First-principles data

Cu₂ZnGeTe₂S₂ (No. 42) was studied in r²SCAN, where its mean on site force constant (Cu) equals 66 N/m, its mean on site force constant (Zn) equals 79 N/m, its mean on site force constant (Ge) equals 173 N/m, its mean on site force constant (Te) equals 139 N/m and its mean on site force constant (S) equals 124 N/m. Within r2SCAN+U, LaCrTeO₆ (No. 163) is found to have a sizes of spin moments (with spin-orbit coupling, Cr) of 2.43 μB.